Calculated properties

rhombohedral barium bismuthate, +1.2% shear strain between [0001] and [11-20] | hybrid DFT (HSE06) | shear stress τ: 0.375 GPa
HfTiSSe2Te (Pm), +4.5% shear strain between [001] and [010] | rev-vdW-DF2 | shear stress τ: 1.750 GPa